* MgSnO₂ (Aem2), neutral O self-interstitial, 32-atom supercell: r2SCAN+D3(BJ) largest shift of a host atom 0.515 Å
* ScInSe₂ (R-3m): TASK hole mass (harmonic mean over directions) 0.241 m_e
* SrAuAg₂(11-20) slab (R3m), 7.0 Å thick layer: DFT-HSE06 (remark: doubtful) work function 3.7 eV
* Ba₃Nb₂O₇ (I4/mmm), Sb atom occupying a Nb lattice site, on 1 of 4 sublattice sites: DFT-r2SCAN lattice constant a 4.178 Å, lattice constant c 21.93 Å, mean distance from the doped site to its 6 nearest neighbours 2.281 Å, change in volume per atom 5.525 %
* GdAl, (110)-cut slab, ≈8-Å-thick layer: DFT-PBEsol density of states within about 0.2 eV of the Fermi level 1.140 states/eV per atom, spin polarisation near the Fermi level -8.72 %, largest spin moment on one atom 6.917 μB
* Zr₃Co₃ZnHg₂ (Amm2): DFT-HSE06 computed band gap 0.0 eV
* YZrN₂(11-20) slab (R-3m), 13.2 Å thick layer: PET-OMAD-S (machine-learned potential) surface energy 2.5 J/m²
* Hf₃S₂SeTe₃ (R3), 2D sheet, number of layers: 2: HSEsol ionization energy 5.0 eV
* yttrium monosilicide (YSi) (Cmcm): MACE-MPA-0 (machine-learned potential) bulk modulus 77 GPa
* Ag₂TcBr₆ (R-3), 2D sheet, number of layers: 2: r2SCAN+rVV10 mean distance to the nearest neighbour 2.571 Å, height between the outermost atoms 8.643 Å, mean spacing of the layers 5.748 Å
* Ag2CuAl4 (Imm2): DFT-PBEsol (remark: without LO-TO splitting) highest zone-center phonon 312 cm⁻¹
* Fe6Ga (R-3m): MACE-MPA-0 (machine-learned potential) formation energy -0.1 eV per atom
* Au₂Cu₂Al₃InTe₈ (C2): DFT (LDA) hole mass (harmonic mean over directions) 0.141 m_e
* Cu₂CdGeTe₄ (I-42m), Ti atom occupying a Cd lattice site, on 1 of 5 sublattice sites: DFT-r2SCAN (remark: doubtful: the moment doesn't fit the electron count, so bands are partly filled on this k-mesh) net spin moment of the cell 1.25 μB, largest spin moment on one atom 1.119 μB
* K₂CdSnS₄ (C2): DFT-PBEsol transverse speed of sound in a polycrystal 1.742 km/s, elastic Debye temperature 191.1 K
* HfV₆P₄ (P-6m2): DFT-r2SCAN lattice constant a 7.235 Å, lattice constant c 3.259 Å